{"compound": "B3CMo6", "space_group": "Amm2", "system": "-0.5% biaxial strain in the (001) plane", "method": "r²SCAN", "cell volume per atom [Å3/atom]": 11.2}
{"compound": "CGe3Si6", "space_group": "Imm2", "method": "GFN1-xTB (tight binding)", "cell volume per atom [Å3/atom]": 20.5}
{"compound": "CuLaOTe", "space_group": "P4/nmm", "method": "GGA-PBEsol", "cell volume per atom [Å3/atom]": 19.6}
{"compound": "Al2GaInO6", "space_group": "R-3", "system": "-0.5% uniaxial strain along [0001]", "method": "GGA-PBEsol", "cell volume per atom [Å3/atom]": 10.5}